Compound, System, Theory, Remark, d_min(Ti-Ti) in the cluster [Å], Shortest adsorbate–Co(surface) distance [Å], sum of the Bader charges of the cluster atoms [e], "ms of the cluster (Hirshfeld, net) [Bohr magnetons]", Cluster/support interaction energy with the isolated cluster kept at its adsorbed geometry (positive for attraction) [eV]
"a 5-atom Ti cluster on bare CoSi2(111), ending in a Si-Co-Si trilayer", lowest flat-lying form, r2SCAN+rVV10, "the flat form may be barely stable, or a saddle; the flat form isn't level", 2.72, 2.38, 4.17, 2.3, 18.31